Calculated properties

Task: estimate the r²SCAN+rVV10 result for a top Ga atom (originally bonded to 3 F and 2 O) carrying 1 Br (the surface has 1 F fewer) on fluorinated beta-Ga2O3(010), 11.6 F/nm² (1.37 nm² supercell) (remark: the surface is metastable, as it has a lower form).
Answer: Bader charge of the Ga atom 1.96 e, outward displacement of the Ga atom 0.04 Å, length of the Ga atom's shortest bond to the surface 1.84 Å and number of the Ga atom's remaining bonds to the surface 4